DFT results

Within HISS, the (10$\bar{1}$0) face of Al$_{3}$CuSi$_{2}$Y$_{3}$ (space group P$\bar{6}$2m) (film thickness 17.8 Å) is found to have an E$_{vac}$ − E$_{F}$ of 2.89 eV. Within MVS, the (100) face of IrNiSb$_{2}$Sr (space group P4/nmm) (film thickness 13.6 Å) is found to have an E$_{vac}$ − E$_{F}$ of 4.04 eV. Within hybrid DFT (HSE06), the (110) face of As$_{3}$Sc$_{2}$Ti (space group I4/mmm) (film thickness 5.3 Å) (remark: doubtful) is found to have an E$_{vac}$ − E$_{F}$ of 3.88 eV. The (11$\bar{2}$0) face of AsC$_{2}$SnTa$_{4}$ (space group P$\bar{6}$m2) (film thickness 8.1 Å) was studied in DFT-PBEsol, where its E$_{vac}$ − E$_{F}$ equals 4.20 eV. The (001) face of Hf$_{2}$N$_{2}$Ti (space group C2/m) (film thickness 5.6 Å) was studied in hybrid DFT (HSE06), where its E$_{vac}$ − E$_{F}$ equals 2.91 eV. The (100) face of NiPSc (space group Pnma) (film thickness 9.4 Å) was studied in DFT (r2SCAN), where its E$_{vac}$ − E$_{F}$ equals 4.60 eV. Within BEEF-vdW, the (001) face of LuSn$_{2}$ (space group Cmcm) (film thickness 6.4 Å) is found to have an E$_{vac}$ − E$_{F}$ of 4.14 eV. Within r²SCAN+rVV10, the (110) face of Mn$_{2}$Ta$_{3}$W (space group P4/mmm) (film thickness 8.7 Å) is found to have an E$_{vac}$ − E$_{F}$ of 4.86 eV.